Calculated properties

scandium vacancy on the aluminum/scandium-terminated (211) face of L1_2-ordered Al3Sc, ideal surface with the energetically preferred termination; r2SCAN + transition-state theory with r2SCAN vibrations (remark: this method missed its lab check on pure metals' adatoms); log10 of the defect diffusion coefficient along [01-1] in cm²/s at 300 °C: -19.2; log10 of the surface diffusion coefficient for mass transport times layer thickness, δD_s in cm³/s, at 100 °C along [01-1] for the stoichiometric crystal: -46.0; log10 of the surface diffusion coefficient for mass transport times layer thickness, δD_s in cm³/s, at 300 °C along [01-1] for the stoichiometric crystal: -32.6; log10 of the surface diffusion coefficient for mass transport times layer thickness, δD_s in cm³/s, at 400 °C along [01-1] for the stoichiometric crystal: -28.8
the Pt adatom on Pt-terminated I4/mmm Pt2Si(101), ideal cut, lowest-energy termination; RPBE + transition-state theory with r2SCAN vibrations (remark: the same calculation in r2SCAN missed its lab check on pure metals' adatoms; this ideal face wouldn't be stable in equilibrium); log10 of the defect diffusion coefficient in cm²/s at 300 °C perpendicular to [010]: -7.6; log10(δD_s / cm³ s⁻¹) at 100 °C across [010], stoichiometric crystal: -32.7; log10(δD_s / cm³ s⁻¹) at 300 °C across [010], stoichiometric crystal: -24.5; log10(δD_s / cm³ s⁻¹) at 400 °C across [010], stoichiometric crystal: -22.3
LuSi [Cmcm], interstitial Si; PBEsol + transition-state theory with r2SCAN vibrations (remark: the same calculation in r2SCAN missed its lab check on diffusion in compounds); lg D of the migrating defect in the [001] direction (c axis), D in cm² s⁻¹, 300 °C: -11.6
surface Si vacancy on Si-terminated RhSi(011) (MnP structure), ideal surface with the energetically preferred termination; r2SCAN + transition-state theory with r2SCAN vibrations (remark: this method missed its lab check on pure metals' adatoms); log10 of the defect diffusion coefficient in cm²/s at 300 °C perpendicular to [100]: -15.9; log10(δD_s / cm³ s⁻¹) at 100 °C across [100], stoichiometric crystal: -48.3; log10(δD_s / cm³ s⁻¹) at 300 °C across [100], stoichiometric crystal: -34.6; log10(δD_s / cm³ s⁻¹) at 400 °C across [100], stoichiometric crystal: -30.8
surface Si vacancy on Si-terminated HfSi2(021) (C49 structure), ideal bulk termination; PBEsol + transition-state theory with r2SCAN vibrations (remark: the same calculation in r2SCAN missed its lab check on pure metals' adatoms; another, rearranged cut of this plane is lower; this ideal face wouldn't be stable in equilibrium); log10 of the defect diffusion coefficient along [100] in cm²/s at 300 °C: -10.9; log10 of the surface diffusion coefficient for mass transport times layer thickness, δD_s in cm³/s, at 100 °C along [100] for the stoichiometric crystal: -32.4; log10 of the surface diffusion coefficient for mass transport times layer thickness, δD_s in cm³/s, at 300 °C along [100] for the stoichiometric crystal: -24.5; log10 of the surface diffusion coefficient for mass transport times layer thickness, δD_s in cm³/s, at 400 °C along [100] for the stoichiometric crystal: -22.3
Si1 Ti1 [Pnma], native Si interstitial; RPBE + transition-state theory with r2SCAN vibrations (remark: the same calculation in r2SCAN missed its lab check on diffusion in compounds); lg D of the migrating defect in the [001] direction (c axis), D in cm² s⁻¹, 300 °C: -14.2
the Al vacancy on Ca-terminated C15 Al2Ca(100), ideal cut, lowest-energy termination; RPBE + transition-state theory with r2SCAN vibrations (remark: the same calculation in r2SCAN missed its lab check on pure metals' adatoms; its lowest form is Ca vacancy plus Ca on Al's site; this ideal face wouldn't be stable in equilibrium); log₁₀ D for surface migration of the defect along the faster of two orthogonal directions at 300 °C (D in cm²/s): -8.2; log10 of the surface mass-transport diffusivity δD (cm³/s) at 100 °C along the faster of two perpendicular surface axes of the stoichiometric crystal: -23.7; log10 of the surface mass-transport diffusivity δD (cm³/s) at 300 °C along the faster of two perpendicular surface axes of the stoichiometric crystal: -18.4; log10 of the surface mass-transport diffusivity δD (cm³/s) at 400 °C along the faster of two perpendicular surface axes of the stoichiometric crystal: -16.9
Al3 Cu2 [P-3m1], complex of one Al atom on an Cu site and one Cu vacancy; PBEsol + transition-state theory with r2SCAN vibrations (remark: the same calculation in r2SCAN missed its lab check on diffusion in compounds; a lower path may exist); base-10 logarithm of the point-defect diffusivity (cm²/s) at 300 °C for migration within the basal plane: -10.3